- RhSr15Ge16O48 (space group Fmm2): r2SCANh (remark: the magnetic order is undecided) largest atomic moment 2.22 μB, magnetisation 0.04 T